Computed values

rev-vdW-DF2 run on Ga2Se2S in R3m (remark: doubtful: the cells may differ in a second way, such as a distortion that only some of them made, so their differences needn't come from the stated change) finished: hole effective mass (harmonic mean over directions) = 0.705 m0, arithmetic mean of the Voigt and Reuss shear moduli = 19.10 GPa, E_VRH = 49.29 GPa, elastic stiffness coefficient c11 = 101.6 GPa, elastic stiffness coefficient c12 = 43.14 GPa
MS-B86bl run on BeZn3Se4 in P-43m finished: hole effective mass (harmonic mean over directions) = 0.332 m0
PBEsol run on Rb6GaBAs4 in C2 (remark: doubtful) finished: hole effective mass (harmonic mean over directions) = 2.502 m0
PBEsol run on ZnS in P63mc, +2.4% strain applied along the [11-20] axis finished: hole effective mass (harmonic mean over directions) = 0.506 m0, energy relative to the unstrained structure = 3.031 meV/atom, axial stress under uniaxial loading (tensile positive) = 2.145 GPa [measured: unstrained ZnS (phase not stated): hole mass 0.58 m_e]
rVV10 run on CSe2 in Pa-3 finished: hole effective mass (harmonic mean over directions) = 1.056 m0
LDA run on CdSiP2 in I-42d, +0.75% biaxial strain parallel to (001) finished: hole effective mass (harmonic mean over directions) = 0.251 m0 [measured: unstrained CdSiP2 (chalcopyrite, I-42d): hole mass 0.7 m_e]
PBEsol run on MgPbZn4Te6 in P3m1 finished: hole effective mass (harmonic mean over directions) = 0.357 m0
r2SCAN+D3(BJ) run on C9H5N in P-1, -0.75% biaxial strain in the (001) plane finished: hole effective mass (harmonic mean over directions) = 3.900 m0, energy relative to the unstrained structure = 0.063 meV/atom, average in-plane stress (σxx + σyy)/2 (tensile > 0) = -0.124 GPa